Calculated properties

Q: What does PBEsol (partly with r²SCAN force constants) + T-matrix and Boltzmann transport give for substitutional Sr on the Zn site in ZnInGaO<sub>4</sub> (IGZO) [#160] (ordered cell, neutral defect density 1e20 cm⁻³) (remark: the same calculation in r2SCAN missed its lab check; the real, disordered material conducts heat much less well)?
A: The mean phonon-defect scattering rate from the force-constant change alone (0.5 THz) is 0.18 ns⁻¹, the mean phonon-defect scattering rate from the force-constant change alone (1 THz) is 3.8 ns⁻¹, the mean phonon-defect scattering rate from the force-constant change alone (1.5 THz) is 44 ns⁻¹, the mean phonon-defect scattering rate from the force-constant change alone (2 THz) is 110 ns⁻¹, the mean phonon-defect scattering rate from the force-constant change alone (3 THz) is 71 ns⁻¹ and the mean phonon-defect scattering rate from the force-constant change alone (4 THz) is 35 ns⁻¹.

Task: estimate the PBEsol (partly with r²SCAN force constants) + T-matrix and Boltzmann transport result for interstitial Mg in AlSb [F-43m] (charge +2, no free-carrier scattering, 1e20 defects/cm³) (remark: the same calculation in r2SCAN missed its lab check on dopants that give free carriers; the defect's scattering is probably a little low).
Answer: mean phonon-defect scattering rate from the force-constant change alone (0.5 THz) 0.013 ns⁻¹, mean phonon-defect scattering rate from the force-constant change alone (1 THz) 0.44 ns⁻¹, mean phonon-defect scattering rate from the force-constant change alone (1.5 THz) 12 ns⁻¹, mean phonon-defect scattering rate from the force-constant change alone (2 THz) 57 ns⁻¹ and mean phonon-defect scattering rate from the force-constant change alone (3 THz) 59 ns⁻¹

Task: estimate the r²SCAN + T-matrix and Boltzmann transport result for substitutional Cu on the C site in zinc-blende carborundum (defect charge +2, spin moment 1 μ<sub>B</sub>, 1×10²⁰ defects per cm³, phonon-electron scattering not included) (remark: this method missed its lab check on dopants that give free carriers; the defect's scattering is probably a little low; leaves out scattering by the defect's spin or reorientation; rough, as its electronic state depends on the k-points).
Answer: mean phonon-defect scattering rate from the force-constant change alone (2 THz) 2.6 ns⁻¹, mean phonon-defect scattering rate from the force-constant change alone (3 THz) 36 ns⁻¹, mean phonon-defect scattering rate from the force-constant change alone (4 THz) 540 ns⁻¹, mean phonon-defect scattering rate from the force-constant change alone (6 THz) 260 ns⁻¹, mean phonon-defect scattering rate from the force-constant change alone (8 THz) 170 ns⁻¹ and mean phonon-defect scattering rate from the force-constant change alone (12 THz) 130 ns⁻¹

Task: estimate the r²SCAN + T-matrix and Boltzmann transport result for substitutional Mn on the Zn site in B4 zinc monoxide (q = +1, S = 4/2, without phonon–carrier scattering, n<sub>def</sub> = 1×10²⁰ cm⁻³) (remark: this method missed its lab check on dopants that give free carriers; the defect's scattering is probably a little low; leaves out scattering by the defect's spin or reorientation).
Answer: mean phonon-defect scattering rate from the force-constant change alone (1.5 THz) 6.2 ns⁻¹, mean phonon-defect scattering rate from the force-constant change alone (2 THz) 49 ns⁻¹, mean phonon-defect scattering rate from the force-constant change alone (3 THz) 26 ns⁻¹ and mean phonon-defect scattering rate from the force-constant change alone (4 THz) 25 ns⁻¹